crystal	case	method	remark	log10 of the net rate per site in s⁻¹, ignoring competing reactions (150 °C)	log10 of the net rate per site in s⁻¹, ignoring competing reactions (250 °C)	log10 of the net rate per site in s⁻¹, ignoring competing reactions (350 °C)
pristine W(110)	reaction Hf(NMe2)4 → Hf(NMe2)3* + NMe2* (Hf(NMe2)4 = tetrakis(dimethylamido)hafnium) at a full inhibitor layer of 1-hexyne (bound by BuCCH → C6H9* + ½ H2; 5.4 per nm²), surface cell area 1.48 nm², p = 10 Pa	transition-state theory on r2SCAN+rVV10	not checked against measurements; from a constrained structure, not a true saddle; the final products' energy is unknown; with estimated vibrations	-74.5	-61.6	-52.8